amorphous form of InGaZnO₄, O atom (bonded to 1 In, 1 Ga and 1 Zn at 1.83 to 2.12 Å), defect-free, melt-quenched sample 1
functional: DFT-r2SCAN
remark: such values missed their lab check; a learned potential made the glass
electric quadrupole coupling constant C_Q of the O-17 nucleus: 5.01 MHz
asymmetry η_Q of the quadrupole coupling tensor: 0.31